Q: What does HSE give for Ag2InSn (P21/m) (remark: doubtful: it relaxed to a cell whose proportions differ from the given one's by over 8%)?
A: The theoretical band gap E_g is 0.0 eV.

Task: estimate the r²SCAN result for Ti3Pd5 (P4/mmm) (-1.2% uniaxial deformation along [100]).
Answer: theoretical band gap E_g 0.0 eV

Q: What does vdW-DF-C09 give for Au4SnGeSb2 (P2/m)?
A: The theoretical band gap E_g is 0.0 eV.

Q: What does N12-SX give for Cu2SiSe3 (Cc) (-1.6% (010) biaxial strain)?
A: The theoretical band gap E_g is 1.6 eV.